## Ag₄Au₅ (I4/mmm, #139)
r²SCAN results
CIELAB lightness L*: 94
a* value: -7
CIELAB b*: 40
CIELAB chroma C*: 40

## Ca₂CdSbP (Cmc2₁, #36)
r2SCAN + spin-orbit coupling results
magnitude of the valence-band spin splitting: 16 meV
VB spin-splitting coefficient α: 0.80 eV Å
CB spin splitting: 0.00 meV

## La₂CoRu (P2₁/m, #11)
r²SCAN results
remark: metallic, and in good metals electrons carry most of the heat
ratio of bulk modulus to shear modulus: 3.36
longitudinal sound velocity vL: 2.92 km/s
shear wave velocity: 1.35 km/s
average acoustic velocity: 1.52 km/s
Debye temperature (ΘD): 155 K
minimum lattice thermal conductivity κ_min: 0.37 W m-1 K-1

## PbTiSbO6 (P-31c)
r²SCAN results
Fermi-level DOS including spin-orbit effects: 0.30 per eV per atom

## rubidium zirconate (Cmcm, #63)
r²SCAN results
energy above the ground-state hull: 0.0 meV/atom
crystal binding energy relative to isolated atoms: 5.28 eV atom⁻¹
crystal density: 4.39 g cm⁻³

## Sc₃Co₂Pd (P4/mmm, #123)
r²SCAN results
enthalpy of formation: -0.53 eV atom⁻¹

## Cs5AsP4Se12 (P42/m)
r2SCAN+rVV10 results
effective mass of electrons: 2.70 m₀

## Mg4In15Sn (P4/mmm)
r²SCAN results
average volume per atom: 24.8 A^3/atom

## TiNb2C2 (C2/c)
r²SCAN results
imaginary part of the dielectric constant due to interband transitions at 0.5 eV: 55
imaginary part of the dielectric constant due to interband transitions at 0.75 eV: 30
imaginary part of the dielectric constant due to interband transitions at 1 eV: 25
imaginary part of the dielectric constant due to interband transitions at 1.25 eV: 26
imaginary part of the dielectric constant due to interband transitions at 1.5 eV: 28
imaginary part of the dielectric constant due to interband transitions at 2 eV: 20

## La₃Rh₂PtSn₃ (P6̄2m, #189)
r²SCAN results
average volume per atom: 23.3 A^3/atom

## TiMnFe (Imma, #74)
r²SCAN results
CIELAB lightness L*: 82
a* value: -1
CIELAB b*: 7
CIELAB chroma C*: 7

## BaLaMnO₄ (Pnma, #62)
r2SCAN+U shifted to the HSE06 gap results
photon energy at which the direct absorption coefficient reaches 1 μm⁻¹: 3.46 eV
calculated blueshift of the absorption onset from the bandgap: 0.06 eV
photon energy at which the direct absorption coefficient reaches 10 μm⁻¹: 4.37 eV
absorption coefficient at 589 nm from direct transitions: 0.00 per μm
η_max of an ideal 0.5 μm thick solar cell (direct transitions only): 0.8 %